Computed values

formula & symmetry & system & functional & remark & formation energy E_f [eV] \\
\hline
L12 CrNi3 & Pm-3m, No. 221 & point defect Ni(Cr) (q = 0), 32-site supercell, μ_Cr at the Cr-rich limit & DFT (r2SCAN) & doubtful & 0.6 \\